{"compound": "copper titanium telluride Cu4TiTe4", "space_group": "#121", "system": "at 4 GPa", "method": "DFT (PBEsol)", "lowest zone-centre optic mode frequency (negative when imaginary) [1/cm]": 57.90}
{"compound": "Cs2SeS2", "space_group": "#36", "method": "DFT-LDA", "directional harmonic mean hole mass ⟨1/mh*⟩⁻¹ [m_e]": 1.677}
{"compound": "Bi3S3O2", "space_group": "#139", "method": "MACE-MPA-0+D3(BJ) (machine-learned potential)", "remark": "without LO-TO splitting", "top zone-centre optical mode [1/cm]": 569}
{"compound": "Y2H2SeS3", "space_group": "#6", "method": "rVV10", "remark": "without LO-TO splitting", "top zone-centre optical mode [1/cm]": 2534}
{"compound": "intermetallic Zr5Co", "space_group": "#123", "system": "+3% shear strain between [100] and [001]", "method": "rMS-RPBEl", "density of states N(E) averaged over approximately EF ± 0.2 eV [states/eV per atom]": 1.122}
{"compound": "Ga2SeS", "space_group": "P2/m", "method": "HSE06+D3", "unit-cell parameter a [Å]": 6.364, "lattice parameter b [Å]": 3.680, "cell length c [Å]": 8.290, "theoretical density [g cm⁻³]": 4.420, "nearest-neighbor distance averaged over all atoms [Å]": 2.363, "lattice angle β of the conventional cell [°]": 104.2}
{"compound": "intermetallic Mg4Cu3Ga", "space_group": "#123", "method": "rVV10", "remark": "doubtful: it includes the strain energy of another functional's geometry", "E_f [eV/atom]": -0.12}
{"compound": "Rb6H4IBr", "space_group": "#12", "method": "DFT (PBEsol)", "atomic volume [A^3/atom]": 32.1}
{"compound": "AlHfTaO6", "space_group": "P42nm", "system": "on the lattice of ScHfTaO6", "method": "r2SCAN meta-GGA", "lowest zone-centre optic mode frequency (negative when imaginary) [1/cm]": 38.20, "average ε∞": 4.399, "directionally averaged long-wavelength refractive index": 2.097, "birefringence Δn (ne − no)": 0.132}
{"compound": "intermetallic La3ZnIn2", "space_group": "#123", "system": "+2.25% biaxial strain in the (001) plane", "method": "HSE06 hybrid DFT", "lowest zone-centre optic mode frequency (negative when imaginary) [1/cm]": 58.45}
{"compound": "intermetallic Sc3Pd2Ni", "space_group": "#123", "method": "r2SCAN meta-GGA", "remark": "without LO-TO splitting", "top zone-centre optical mode [1/cm]": 245}
{"compound": "YTiPt4Al2", "space_group": "P-6m2", "method": "PET-OMat-S (machine-learned potential)", "atomic volume [A^3/atom]": 17.6}